Simulation summary

Al3 Hf2(100) in Fdd2, orthorhombic, 4.7 Å film by GGA-PBEsol → density of states within about 0.2 eV of the Fermi energy 0.818 states/eV per atom
Mn3As2 in C2/m, (010) surface, 3.5 Å film by GGA-PBEsol → density of states within about 0.2 eV of the Fermi energy 0.682 states/eV per atom, spin polarisation near the Fermi level -37.59 %, largest local spin magnetic moment μ_spin 3.068 μ_B
MnFeNi2 in Pmmm, (110) surface, 8.3 Å film by WC → density of states within about 0.2 eV of the Fermi energy 0.722 states/eV per atom, spin polarisation near the Fermi level -48.06 %, largest local spin magnetic moment μ_spin 3.591 μ_B
C54 titanium disilicide(001) in Fddd, orthorhombic, 6.4 Å film by PBE+rVV10L → density of states within about 0.2 eV of the Fermi energy 0.926 states/eV per atom